| compound | symmetry | case | theory | remark | result |
|---|---|---|---|---|---|
| CaIrGe2 | R-3m | - | HSE | - | K_0 88 GPa |
| monoclinic SnPbBe2SeTe3 | Pm, #6 | - | HSE | - | enthalpy of formation -0.3 eV/atom |
| L21 MnCo2Si | - | +1% biaxial strain in the (001) plane | GGA-PBEsol | - | lowest zone-center optical phonon frequency (negative if imaginary) 254.8 1/cm |
| La2NiZnC | P4/mmm | - | HISS | - | lowest zone-center optical phonon frequency (negative if imaginary) 40.84 1/cm |
| orthorhombic AgAuSn8 | C222, #21 | - | HSE | - | mean atomic volume 25 Å3/atom |
| trigonal GaAl5N5Sb | P3m1, #156 | - | PET-OMat-S (machine-learned potential) | without LO-TO splitting | highest optical phonon frequency at Γ 807 1/cm |
| monoclinic Rb2HfBr4I2 | C2/m, #12 | - | rSCAN | - | enthalpy of formation -1.8 eV/atom |
| Al3BP4 | Cm | - | PET-OMAD-S (machine-learned potential) | - | mean atomic volume 18 Å3/atom |